CuPb$_2$O$_2$Cl$_2$ (I4/mmm, no. 139); r²SCAN+rVV10; volume: 17.9 Å³/atom
MnSr$_2$NaH$_6$ (Fm$\bar{3}$m, no. 225); r2SCAN meta-GGA; volume: 11.3 Å³/atom
TiNiK$_2$S$_4$ (C2/c, no. 15); r²SCAN+rVV10; volume: 25.3 Å³/atom
ZnIr$_3$Pu$_2$ (R$\bar{3}$m, no. 166); r2SCAN meta-GGA; volume: 17.8 Å³/atom